Simulation summary

Q: What does HSE06 hybrid DFT give for the As_Te defect (site 2 of 4) in Hg2ZnSTe2 (Cm, #8) (As doping level: 8.33%)?
A: The calculated gap between filled and empty levels is 0.000 eV.

Task: estimate the DFT (PBEsol) result for the Zn_In defect in Ag2In2SSe3 (C2, #5) (on 1 of 8 sublattice sites).
Answer: calculated gap between filled and empty levels 0.000 eV

Task: estimate the HSE06 hybrid DFT result for the Be_Si defect in barium disilicide (BaSi2) (P4_332, #212) (Be doping level: 12.5%).
Answer: calculated gap between filled and empty levels 0.000 eV

Task: estimate the BEEF-vdW result for the In_Ge defect (site 4 of 5) in Ge5C (P-3m1, #164) (on 1 of 40 sublattice sites).
Answer: calculated gap between filled and empty levels 0.000 eV

Task: estimate the LDA+U result for the Sb_S defect (next to 1 Cr and 2 In) in a sheet of InCrS3 (on 1 of 12 sublattice sites) (remark: doubtful: the moment doesn't fit the electron count, so bands are partly filled on this k-mesh).
Answer: calculated gap between filled and empty levels 0.000 eV

Q: What does DFT-LDA give for the v_P^{×} defect (site 1 of 2) in In7P2Sb5 (P1, #1) (simulation box of 28 atoms)?
A: The calculated gap between filled and empty levels is 0.000 eV.

Q: What does DFT (PBEsol) give for P substituting for Te (site 3 of 4) in Cd6SSeTe4 (P3m1) (1 in 12)?
A: The calculated gap between filled and empty levels is 0.000 eV.

Task: estimate the DFT-LDA result for the Sn_Ni defect in nickel germanate (Ni2GeO4) (Fd-3m, #227) (Sn doping level: 6.25%).
Answer: calculated gap between filled and empty levels 0.000 eV

Task: estimate the MS1 result for a neutral B interstitial in Mo8Ga40Ge (R-3) (49-atom cell).
Answer: calculated gap between filled and empty levels 0.000 eV

Task: estimate the optB88-vdW result for In2NP (Pmm2).
Answer: calculated gap between filled and empty levels 0.000 eV

Q: What does HSE06 hybrid DFT give for the W_Ti defect in Ti3InN (R-3m, #166) (on 1 of 21 sublattice sites)?
A: The calculated gap between filled and empty levels is 0.000 eV.

Q: What does r2SCAN+D3(BJ) give for ZrSnS2Se2 (C2/m, #12)?
A: The calculated gap between filled and empty levels is 0.106 eV.

Q: What does DFT (PBEsol) give for Al substituting for Ga (site 2 of 4) in Ga7NAs6 (I-4m2) (1 in 14)?
A: The calculated gap between filled and empty levels is 0.180 eV.

Task: estimate the rVV10 result for the Au_Mo defect in alpha-molybdenum(VI) oxide (Pnma, #62) (Au doping level: 25%).
Answer: calculated gap between filled and empty levels 0.000 eV

Task: estimate the r2SCAN+D3(BJ) result for Zn3In2Se6 (P3m1, #156).
Answer: calculated gap between filled and empty levels 0.036 eV

Task: estimate the DFT (PBEsol) result for CoC6N6H8O2 (C2/m, #12).
Answer: calculated gap between filled and empty levels 0.242 eV